Calculated properties

| Compound | System | Functional | Remark | Result |
|---|---|---|---|---|
| Si0.47Y0.41Al0.12O0.92N0.54 glass | - | a learned potential | - | dens. 3.927 g/cm^3; number density 77.442 atoms/nm³; mean coordination of the cations 5.070 |
| amorphous B36N27H21Si16 at 2.786 g/cm³ | - | r²SCAN+rVV10 | a learned potential made the glass; the glass is under strong stress; this method failed its lab check; its conductivities tend to be low | Allen–Feldman thermal conductivity κAF at T = 100 K 0.439 W/mK; Allen–Feldman thermal conductivity κAF at T = 150 K 0.724 W/mK; Allen–Feldman thermal conductivity κAF at T = 200 K 0.956 W/mK; Allen–Feldman thermal conductivity κAF at T = 250 K 1.14 W/mK; Allen–Feldman thermal conductivity κAF at T = 400 K 1.47 W/mK; Allen–Feldman thermal conductivity κAF at T = 500 K 1.59 W/mK |
| Si0.63Al0.37O1.34N0.31 glass | - | r²SCAN+rVV10 | a learned potential made the glass | isochoric specific heat capacity from harmonic phonons at 500 K 0.982 kJ/(kg K); isochoric specific heat capacity from harmonic phonons at 600 K 1.05 kJ/(kg K) |
| O71.43Ta28.57 glass | Si_O defect | HSE06 | this method missed its lab check; a learned potential made the glass; only 2 of 6 sites gave a value | spread (1σ) across sites of the vertical defect level above Ev for charge +1 to 0 0.18 eV |
| Al42.86O42.86N14.29 glass | C_Al defect, arithmetic mean over sites | HSE06 | this method missed its lab check in oxides; a learned potential made the glass; only 2 of 6 sites gave a value | vertical trap level above the valence band edge for q = +1 → 0 4.50 eV; vertical CTL (+1 → 0) depth from the CBM -0.19 eV |
| amorphous Al52Si35Hf13 oxynitride with 50% N | - | r²SCAN+rVV10 | a learned potential made the glass; this method failed its lab check; its conductivities tend to be low | Allen–Feldman thermal conductivity κAF at T = 100 K 0.407 W/mK; Allen–Feldman thermal conductivity κAF at T = 150 K 0.652 W/mK; Allen–Feldman thermal conductivity κAF at T = 200 K 0.844 W/mK; Allen–Feldman thermal conductivity κAF at T = 250 K 0.988 W/mK; Allen–Feldman thermal conductivity κAF at T = 400 K 1.24 W/mK; Allen–Feldman thermal conductivity κAF at T = 500 K 1.32 W/mK |
| Ga7Sb9Te25.2Se58.8 glass (at.%) | - | r²SCAN+D3 | a learned potential made the glass | formation energy E_f -0.077 eV/atom |
| B42C21H7Si30 glass (2.500 g/cc) | - | r²SCAN+rVV10 | a learned potential made the glass; this method failed its lab check; its conductivities tend to be low | harmonic Allen-Feldman heat conductivity at 300 K 1.07 W/mK; thermal diffusivity at 300 K 0.473 mm²/s |